Computed values

DFT-HSE06 gives the (100) surface of Nb2PdSi2 (space group P4/mbm) (19.1 Å film) a theoretical energy gap of 0.00 eV.
DFT-r2SCAN predicts that the (10-10) face of Co₂Mo (space group P6₃/mmc) (8.0 Å film) has a theoretical energy gap of 0.00 eV.